Ba2InRuO6 in Fm-3m | DFT-r2SCAN | formation energy relative to the convex hull 0.0 meV atom⁻¹ | cohesive energy 5.20 eV per atom | crystal density 7.02 g/cc
NdTmH2Br4 in P-6m2 | DFT-HSE06 (remark: 4f levels left out) | calculated energy band gap 4.35 eV
Hf2AlGe4 in P-4m2 | DFT-r2SCAN | ratio of absorption cross-section to particle volume for a small sphere suspended in water at wavelengths of 400 to 700 nm 11 μm²/μm³ | ratio of absorption cross-section to particle volume for a small sphere suspended in water at wavelengths of 700 to 1350 nm 4.4 μm²/μm³
Sc4HfZr3 in C2/m | DFT-r2SCAN | partial DOS of Sc 3d states at EF per eV and Sc atom 1.11 | partial DOS of Hf 5d states at EF per eV and Hf atom 1.31 | partial DOS of Zr 4d states at EF per eV and Zr atom 1.45
Rb2Sc2ZrS6 in C2/m | r2SCAN+rVV10 | mean Bader basin volume V_Bader of Rb 27.3 Å3 | mean Bader basin volume V_Bader of Sc 10.1 Å3 | mean Bader basin volume V_Bader of Zr 12.4 Å3 | mean Bader basin volume V_Bader of S 30.9 Å3
Rb4Mg3VF12 in Im-3m | r2SCAN+U | ⟨q_Bader⟩(Rb) 0.89 e | ⟨q_Bader⟩(Mg) 1.80 e | ⟨q_Bader⟩(V) 1.62 e | ⟨q_Bader⟩(F) -0.88 e
SrRhGe2 in Cmcm | DFT-r2SCAN (remark: metallic, and in good metals electrons carry most of the heat) | ratio of bulk to shear moduli (K/G) 2.82 | speed of sound (longitudinal) 4.36 km s⁻¹ | transverse elastic wave velocity vt 2.14 km s⁻¹ | mean acoustic wave velocity 2.40 km s⁻¹ | θ_Debye 259 K | minimum lattice contribution to the thermal conductivity 0.63 W m-1 K-1
LaZn3As3 in Pnma | DFT-r2SCAN | splitting of the top two valence bands 0.01 eV
Ca2Ti2SnO8 in C2/m | r2SCAN shifted to the HSE06 gap | lowest photon energy with direct absorption coefficient α_dir ≥ 1 μm⁻¹ 4.83 eV | calculated offset of the absorption onset above the band gap 0.15 eV | lowest photon energy with direct absorption coefficient α_dir ≥ 10 μm⁻¹ 4.95 eV | direct absorption coefficient at 589 nm 0.00 per μm | ideal solar cell efficiency for a 0.5 μm thick absorber with direct absorption only 0.0 %
Pd3Te2 in R32 | DFT-HSE06 | calculated energy band gap 0.00 eV
ThAg2 in P6/mmm | DFT-r2SCAN | spectral reflectance R(λ) at 450 nm 53 % | spectral reflectance R(λ) at 550 nm 67 % | spectral reflectance R(λ) at 633 nm 69 % | spectral reflectance R(λ) at 650 nm 70 %
CaMnBi2 in P4/nmm | r2SCAN with spin–orbit coupling | local orbital moment on Mn for spin quantisation along the c axis 0.070 μB | mL(Mn) with spins along the a direction 0.065 μB
LiNb2O4 in Pnnm | DFT-r2SCAN | abs(CQ) for Nb 32.4 MHz | highest Nb NQR frequency 5.30 MHz
ScRuIrIn in Pmmm | DFT-r2SCAN | imaginary part of the interband dielectric function at 0.5 eV 35 | imaginary part of the interband dielectric function at 0.75 eV 20 | imaginary part of the interband dielectric function at 1 eV 14 | imaginary part of the interband dielectric function at 1.25 eV 13 | imaginary part of the interband dielectric function at 1.5 eV 13 | imaginary part of the interband dielectric function at 2 eV 18
RbCdCl2F in P4/mmm | r2SCAN+rVV10 | electron effective mass 0.34 m₀
V2Ni9Pd in P4/mmm | DFT-r2SCAN | mean Bader basin volume V_Bader of V 9.0 Å3 | mean Bader basin volume V_Bader of Ni 11.2 Å3 | mean Bader basin volume V_Bader of Pd 14.7 Å3